Task: estimate the PET-OMAD-S (machine-learned potential) result for tetragonal silicon disulfide (biaxially strained by +0.8% in the (001) plane).
Answer: lowest optical phonon at the zone centre (negative if imaginary) 110.2 cm⁻¹

Task: estimate the PBEsol result for a 2D form of In6Se5S (remark: doubtful).
Answer: ionization potential 6.07 eV

Q: What does LDA give for KSbS2 (R-3m, No. 166) (remark: doubtful)?
A: The hole mass (harmonic mean over directions) is 1.206 m_e.

Task: estimate the SevenNet-0+D3(BJ) (machine-learned potential) result for Mg3ZnO4 (R-3m) (-2% biaxial strain in the (0001) plane).
Answer: volume 9.2 Å³ per atom